Computed values

formula & symmetry & functional & ΔH_f [eV/atom] \\
\hline
rhombohedral Li5Pd6Pb6 & R-3 & r2SCAN & -0.39 \\
triclinic K2TiSiO5 & P1 & r2SCAN & -2.80 \\